Computed values

At the SevenNet-0 (machine-learned potential) level, monoclinic Si3C2Ge (C2, no. 5) shows a shear modulus (Hill average) of 50.10 GPa and a Young's modulus (Hill average) of 134.7 GPa.
According to PET-OMAD-S (machine-learned potential), monoclinic In3AlGaN5 (Cm, no. 8) has a shear modulus (Hill average) of 66.24 GPa, a Young's modulus (Hill average) of 173.3 GPa, a highest zone-centre vibration of the computed cell of 667.5 cm⁻¹, an energy of mixing from In3Ga2N5 and In3Al2N5 in the Cm structure of 0.057 meV/atom, a Poisson's ratio (Hill average) of 0.308 and a Vickers hardness (empirical estimate) of 10.00 GPa.